Computed values

PBE+D3(BJ) predicts that Mg4SnSiO8 (space group F-43m, #216) has an energy of mixing from Mg2SiO4 and Mg2SnO4 in the Fd-3m structure of 33.25 meV/atom.